Computed values

We ran DFT-PBEsol on Cs2FeCl4 in I4/mmm and found that its calculated density is 3.758 g/cm³, its avg. NN distance rNN is 2.741 angstrom, its lattice parameter a is 4.960 angstrom, its lattice constant c is 16.65 angstrom and its average nearest-neighbor distance at the 6-coordinate Fe site is 2.469 angstrom. When Ni3Fe in Fm-3m is calculated with DFT-PBE, the calculated density is 8.597 g/cm³, the avg. NN distance rNN is 2.441 angstrom, the lattice parameter a is 5.638 angstrom and the average nearest-neighbor distance at the 8-coordinate Fe site is 2.441 angstrom.